Cd2GaPN4 (space group Pmn21); WC (remark: doubtful: it includes the strain energy of another functional's geometry); formation energy from the elements: -0.22 eV atom⁻¹